Computed values

With DFT-r2SCAN, we obtain for PaBeGe [P6₃/mmc, hexagonal] (remark: the magnetic order is undecided) a net moment of 0.2 μB/atom.
With DFT-r2SCAN, we obtain for Mg2HgF6 [Pnma] a net moment of 0.0 μB/atom.
Calculations on Ra2SbBr [I41/amd] with HSEsol yield a net moment of 0.0 μB/atom.
With DFT-r2SCAN, we obtain for CsTlPb [I4̄2m, tetragonal] a net moment of 0.0 μB/atom.
Calculations on BeGeF₄ [P2₁, monoclinic] with HSE06+D3 yield a net moment of 0.0 μB/atom.
Calculations on FeClF [P2₁, monoclinic] with r2SCAN+U yield a net moment of 0.0 μB/atom.
With r2SCAN+rVV10, we obtain for AgAuBr₂ [P4̄2m, tetragonal] a net moment of 0.0 μB/atom.
With DFT-PBE, we obtain for Ce₃Sc₄CuZn₂ [P4/mmm, tetragonal] a net moment of 0.0 μB/atom.
With r2SCAN+rVV10, we obtain for Rb₂CuAsSe₄ [Fddd, orthorhombic] a net moment of 0.0 μB/atom.
Calculations on aluminium tantalate [P2₁/c, monoclinic] with DFT-r2SCAN yield a net moment of 0.0 μB/atom.
With DFT-PBE, we obtain for LiCrTe₂ [P3̄m1, trigonal] a net moment of 0.0 μB/atom.
With DFT-PBE, we obtain for IrPb [P6₃/mmc, hexagonal] a net moment of 0.0 μB/atom.
With DFT-PBE, we obtain for Eu(OH)Cl [P3m1, trigonal] a net moment of 1.8 μB/atom.
With DFT-r2SCAN, we obtain for Na₂MoPdAs₂ [P4̄m2, tetragonal] (remark: the magnetic order is undecided) a net moment of 0.0 μB/atom.
With r2SCAN+rVV10, we obtain for TlAuTe₄ [P2/c, monoclinic] a net moment of 0.0 μB/atom.
Calculations on CsLiMn₂As₂ [P4mm, tetragonal] with DFT-HSE06 yield a net moment of 0.0 μB/atom.
With DFT-r2SCAN, we obtain for LaRhSi2 [Cmcm] a net moment of 0.0 μB/atom.
With DFT-PBE, we obtain for SrCuAs [P6₃/mmc, hexagonal] a net moment of 0.0 μB/atom.
Calculations on Li₂YAl [Cmcm, orthorhombic] with DFT-PBE yield a net moment of 0.0 μB/atom.
With rev-vdW-DF2, we obtain for CsAuTe [Pmma, orthorhombic] a net moment of 0.0 μB/atom.
Calculations on Gd2CICl [P3m1] with r2SCAN+rVV10 (remark: the magnetic order is undecided) yield a net moment of 0.0 μB/atom.
With DFT-r2SCAN, we obtain for Eu₃SiO₅ [P6₃mc, hexagonal] a net moment of 2.3 μB/atom. Experimentally, Eu3SiO5 (P4/ncc) has a saturation moment per atom of 2.23 μB (0 K).
Calculations on Ta3Ni3B2P [P-6] with DFT-PBE yield a net moment of 0.0 μB/atom.
With r2SCAN+rVV10, we obtain for K2TlAc3Se6 [C2/m] a net moment of 0.0 μB/atom.
With DFT-r2SCAN, we obtain for Ba(BF4)2 [Fm-3m] a net moment of 0.0 μB/atom.
Calculations on MgSnP₂ [P4̄m2, tetragonal] with r2SCANh yield a net moment of 0.0 μB/atom.
Calculations on Cr₃TiV₂O₁₂ [Cm, monoclinic] with r2SCAN+U yield a net moment of 0.4 μB/atom.
With DFT-PBEsol, we obtain for Na2C2O5 [P21] a net moment of 0.0 μB/atom.
Calculations on RbNb₃O₄F₂ [C2, monoclinic] with DFT-r2SCAN yield a net moment of 0.0 μB/atom.
Calculations on Ti₂Ga₂Al₃Ge [C222, orthorhombic] with DFT-r2SCAN yield a net moment of 0.0 μB/atom.
Calculations on Bi₂CrO₆ [I4̄2m, tetragonal] with r2SCAN+rVV10 yield a net moment of 0.0 μB/atom.
Calculations on zinc molybdenum oxide [P3₁21, trigonal] with DFT-r2SCAN yield a net moment of 0.0 μB/atom.